[r2SCAN+rVV10] brannerite cadmium metavanadate: lowest optical phonon frequency = 115 cm^-1, frequency of the highest optical mode at the Γ point (LO–TO splitting included) = 964 cm^-1, summed width of the hyperbolic frequency windows = 647 cm^-1